DFT results

Ruddlesden–Popper FeSr2O3F | r2SCAN+U | formation enthalpy -2.91 eV atom⁻¹
InLiSi2N4 (Pc) | HSE06 hybrid DFT | theoretical band-gap energy 3.99 eV